Sr₃CaSe₄ (Pm3̄m, cubic), +2.25% shear deformation between [110] and [001] by DFT-LDA → strain energy Es 1.053 meV atom⁻¹, shear stress τ 0.536 GPa
GeO₂ (I4/m, tetragonal) by DFT (PBEsol) (remark: doubtful) → harmonic average of the effective mass of holes over crystal directions 4.880 m0
VFeCoAu (Pmmm) by PET-OMat-S (machine-learned potential) → lowest ω_opt(Γ) (< 0 if imaginary) 81.21 cm⁻¹
Be₅Fe (F4̄3m, cubic), under uniaxial strain of +3% in the [001] direction by optB88-vdW+SOC → electronic DOS in a window of about ±0.2 eV centered on the Fermi energy 0.543 states/eV per atom, largest single-site spin moment (m_max) 1.274 Bohr magnetons, maximum magnitude of the site-projected orbital moment 0.110 Bohr magnetons
AgMnTiS₄ (Imma, orthorhombic) by HISS → calculated bandgap energy 0.00 eV
Mo₄PtNi (P2/m, monoclinic) by MACE-MPA-0 (machine-learned potential) → atomic volume 14.9 Å³/atom
Ba₂BiSb₃O₈ (Cm, monoclinic) by MS-PBEl (remark: doubtful: it includes the strain energy of another functional's geometry) → enthalpy of formation -1.76 eV per atom
Ge₂Bi₂Te₅ (Cm, monoclinic) by evGW0@PBEsol → calculated smallest direct gap 0.632 eV
SrAg2Sn3 (P6/mmm) by DFT (PBEsol) → atomic volume 25.6 Å³/atom
Co₃Cu₂ (R3̄m, rhombohedral) by PBEsol+DMFT → maximum dynamically screened moment of a d shell in the paramagnetic state 0.763 Bohr magnetons, max. d-shell μ_inst 1.603 Bohr magnetons, quasiparticle mass enhancement 2.110
FeNi₂Au (R3̄m, rhombohedral) by PET-OMat-S (machine-learned potential) → atomic volume 13.1 Å³/atom
W3CrMn8 (P3m1) by DFT (PBEsol) → electronic DOS in a window of about ±0.4 eV centered on the Fermi energy 1.303 states/eV per atom
Pd₂Se₃ (R3̄m, rhombohedral) by PBEsol+DMFT → maximum dynamically screened moment of a d shell in the paramagnetic state 0.029 Bohr magnetons, max. d-shell μ_inst 0.957 Bohr magnetons, quasiparticle mass enhancement 1.032
PbMgSe2 (C2/m) by DFT-LDA (remark: doubtful: it includes the strain energy of another functional's geometry) → enthalpy of formation -0.91 eV per atom
Cd₅SeTe₄ (I4̄, tetragonal) by bond-order (force field) → atomic volume 32.7 Å³/atom
AgC2N3 (Cmcm), +2% uniaxial strain along [001] by TASK → effective mass of electrons 0.46 m0
ZrTiSi₂Se₂ (P4mm, tetragonal) by DFT-LDA → calculated bandgap energy 0.00 eV
Au₂CuSn₄ (R3̄m, rhombohedral) by r2SCAN meta-GGA → enthalpy of formation -0.05 eV per atom
C₈H₁₀N₂O₆ (P1, triclinic), 3 GPa by r²SCAN+D3(BJ) → calculated smallest direct gap 2.526 eV
Cs₂VBr₄I₂ (I4/mmm, tetragonal) by SevenNet-l3i5 (machine-learned potential) → C44 3.38 GPa, Poisson's ratio (Voigt–Reuss–Hill average) 0.309, aggregate compressional wave velocity VP 1.601 km s⁻¹, vt (polycrystal) 0.842 km s⁻¹, Debye temperature from elastic constants 82.25 K
SrReF6 (R-3m) by HSE06 hybrid DFT → calculated bandgap energy 4.09 eV
Na₃ScCl₆ (R3, rhombohedral) by PET-OMat-S (machine-learned potential) → C44 9.39 GPa, Poisson's ratio (Voigt–Reuss–Hill average) 0.315, aggregate compressional wave velocity VP 3.992 km s⁻¹, vt (polycrystal) 2.075 km s⁻¹, Debye temperature from elastic constants 234.5 K
AgLi₂PSe₄ (I4̄2m, tetragonal) by r2SCAN meta-GGA → harmonic average of the effective mass of holes over crystal directions 0.958 m0
beta-NaFeO2-type MgSiN₂ by LAK → atomic volume 10.6 Å³/atom